Simulation summary

## Ru(CH$_{2}$CHCHCH$_{2}$)(CO)$_{3}$* → Ru(CO)$_{3}$* + CH$_{2}$CHCHCH$_{2}$* on NH-precovered Ru(0001) (7.5 NH/nm²), cell cross-section 1.59 nm^2
harmonic transition-state theory on RPBE//rev-vdW-DF2 results
remark: the layer has a lower arrangement that the search missed; no saddle, and the path may rise further; may be too fast, as any rise to the separated fragments isn't counted
base-10 logarithm of the reaction probability per incident gas molecule at 300 °C, if not blocked by the layer: -10.4

## dissociation of adsorbed SiHCl$_{3}$ into SiHCl$_{2}$* and Cl* on Si-terminated TaSi$_{2}$(10-12) bearing 7.9 CH$_{3}$ per nm², cell cross-section 1.53 nm^2
harmonic transition-state theory on r2SCAN+rVV10//rev-vdW-DF2 results
remark: the same calculation in rev-vdW-DF2 missed its lab check on clean surfaces' barriers; the layer has a lower arrangement that the search missed; the barrier may be too high, as the path starts above the reactants' lowest state; the surface itself rearranges; the layer rearranges into a higher form than its reference, and a lower one may exist; the barrier may be too low, as DFT didn't follow the whole path
base-10 logarithm of the reaction probability per incident gas molecule at 300 °C, if not blocked by the layer: -17.8

## the reaction TaCl5* → TaCl4* + Cl* on Al-terminated Al3Ta(110) precovered with 17.2 H per nm², 1.4 nm² cell
harmonic transition-state theory on r2SCAN+rVV10//rev-vdW-DF2 results
remark: the same calculation in rev-vdW-DF2 missed its lab check on clean surfaces' barriers; the surface itself rearranges; the search may have missed a lower arrangement of the layer; may include a further rebuilding of the surface; any barrier to entering the layer is left out; may be too fast, as any rise to the separated fragments isn't counted
base-10 logarithm of the reaction probability per incident gas molecule at 300 °C, if not blocked by the layer: 0.0

## the reaction CoCp(CO)2* → Co(CO)2* + (Cp)* on Si-terminated CoSi2(111) precovered with 3.4 (Cp) per nm², 1.49 nm² cell
harmonic transition-state theory on RPBE//rev-vdW-DF2 results
remark: the barrier may be far too high, as the path may not begin at the reactant's lowest pose; the layer rearranges into a higher form than its reference, and a lower one may exist; the search may have missed a lower arrangement of the layer; DFT didn't follow the whole path; may be too fast, as any rise to the separated fragments isn't counted
base-10 logarithm of the reaction probability per incident gas molecule at 300 °C, if not blocked by the layer: -33.8

## reaction Al(CH$_{3}$)$_{2}$Cl* → Al(CH$_{3}$)$_{2}$* + Cl* on Al-terminated Al$_{3}$Ti(110) precovered with 10.0 Cl per nm², cell cross-section 1.4 nm^2
harmonic transition-state theory on RPBE//rev-vdW-DF2 results
remark: the surface itself rearranges; counts from the reactant's rearranged layer; may include a further rebuilding of the surface; may be too fast, as any rise to the separated fragments isn't counted
base-10 logarithm of the reaction probability per incident gas molecule at 300 °C, if not blocked by the layer: -49.6

## the reaction SiH3N(CH3)2* → N(CH3)2* + SiH3* on Si-terminated tetragonal MoSi2(112) precovered with 8.1 Cl per nm², 1.24 nm² cell
harmonic transition-state theory on RPBE//rev-vdW-DF2 results
remark: the layer has a lower arrangement that the search missed; the surface itself rearranges; the layer rearranges into a higher form than its reference, and a lower one may exist; may include a further rebuilding of the surface; may be too fast, as any rise to the separated fragments isn't counted
base-10 logarithm of the reaction probability per incident gas molecule at 300 °C, if not blocked by the layer: -48.9

## dissociation of adsorbed SiCl$_{4}$ into SiCl$_{3}$* and Cl* on Si-terminated NiSi$_{2}$(111) bearing 5.2 CH$_{2}$CHCH$_{2}$ per nm², cell cross-section 1.15 nm^2
harmonic transition-state theory on RPBE//rev-vdW-DF2 results
remark: the layer has a lower arrangement that the search missed; the surface itself rearranges; the search may have missed a lower arrangement of the layer; the barrier may be too low, as DFT didn't follow the whole path; may be too fast, as any rise to the separated fragments isn't counted
base-10 logarithm of the reaction probability per incident gas molecule at 300 °C, if not blocked by the layer: -32.9

## dissociation of adsorbed SiH$_{3}$CH$_{3}$ into adsorbed SiH$_{2}$CH$_{3}$ and H on Cl-covered, Si-terminated tetragonal WSi$_{2}$(112) (8.0 Cl nm⁻²), cell cross-section 1.24 nm^2
harmonic transition-state theory on RPBE//rev-vdW-DF2 results
remark: the layer has a lower arrangement that the search missed; the surface itself rearranges; counts from the reactant's rearranged layer; the top may be too high, as its layer is in a higher form than the reactant's; may include a further rebuilding of the surface
base-10 logarithm of the reaction probability per incident gas molecule at 300 °C, if not blocked by the layer: -28.2